Simulation summary

1. m-HfO$_{2}$(001) on a-SiO$_{2}$, Si atom (bonded to 3 O at 1.62 to 1.65 Å and 1 Si at 2.32 Å; 1.3 Å from the defect's centre; 5.2 Å into the amorphous SiO2 from the interface) at an O vacancy (charge 0; 6.2 Å into the amorphous SiO2 from the interface) in a stack: r²SCAN ΔSCF on HSE06 geometries (remark: atoms' shifts narrowly missed their lab check; one small model of the interface; the frozen core made Si's shifts 12% too large in test molecules) E$_{B}$ − ⟨E$_{B}$⟩ for Si 2p (average taken inside the amorphous SiO$_{2}$ without the defect) -0.91 eV
2. Si(001)–Si$_{4}$O$_{5}$N$_{2}$ interface, Si atom (bonded to 3 O at 1.62 to 1.68 Å and 1 N at 1.75 Å; 4.4 Å from the defect's centre; 2.8 Å into the amorphous Si4O5N2 from the other interface) at interstitial H (charge +1; 4.9 Å into the amorphous Si4O5N2 from the interface) in a stack: HSE06 ΔSCF (remark: atoms' shifts narrowly missed their lab check; one small model of the interface; the frozen core made Si's shifts 12% too large in test molecules; includes this model's interface dipole) BE(Si 2p) − mean BE(Si 2p inside defect-free Si) 4.61 eV
3. a-Al$_{2}$O$_{3}$-coated a-SiO$_{2}$, Si atom (bonded to 4 O at 1.56 to 1.77 Å; 2.7 Å from the defect's centre; 1.2 Å into the amorphous SiO2 from the interface) at an O vacancy (charge +2; 2.9 Å into the amorphous SiO2 from the interface) in a stack: PBEsol ΔSCF on HSE06 geometries (remark: atoms' shifts narrowly missed their lab check; one small model of the interface; the frozen core made Si's shifts 12% too large in test molecules) E$_{B}$ − ⟨E$_{B}$⟩ for Si 2p (average taken inside the amorphous SiO$_{2}$ without the defect) 1.27 eV, initial-state (IS) core-level shift ΔE$_{IS}$ of Si 2p, with the mean binding energy inside the defect-free amorphous SiO$_{2}$ taken as zero 1.39 eV, ΔBE(Si 2p), final-state component, w.r.t. avg. BE inside defect-free a-SiO$_{2}$ -0.12 eV
4. nitrided SiO2 on Si(001), Si atom (bonded to 1 Cl at 2.06 Å and 3 Si at 2.34 to 2.39 Å; bonded to the added Cl; 1.4 Å into the Si from the interface) at a Si dangling bond (backed by three Si) with added Cl (charge 0; 0.4 Å into the Si from the interface) in a stack: r²SCAN ΔSCF on HSE06 geometries (remark: atoms' shifts narrowly missed their lab check; one small model of the interface; the frozen core made Si's shifts 12% too large in test molecules) BE(Si 2p) − mean BE(Si 2p inside defect-free Si) 0.88 eV
5. SiO$_{2}$/4H-SiC structure with polar interfaces, Si atom (bonded to 3 O at 1.61 to 1.66 Å and 1 Si at 2.41 Å; 1.3 Å from the defect's centre; 3.6 Å into the amorphous SiO2 from the interface at the Si face (0001) of 4H-SiC) at an O vacancy (charge +2; 2.7 Å into the amorphous SiO2 from the interface at the Si face (0001) of 4H-SiC) in a stack: HSE06 ΔSCF (remark: atoms' shifts narrowly missed their lab check; one small model of the interface; the frozen core made Si's shifts 12% too large in test molecules; includes this model's interface dipole; not converged with the cell's size) Si 2p XPS chemical shift from the mean binding energy in the defect-free 4H-SiC interior 1.90 eV